Simulation summary

With AK13, we obtain for CaRb₂F₄ (I4/mmm) a theoretical E_g^dir of 9.812 eV.
With HSE06 hybrid DFT, we obtain for Mo₂W₂SSe₇ (P3m1) a theoretical E_g^dir of 1.047 eV.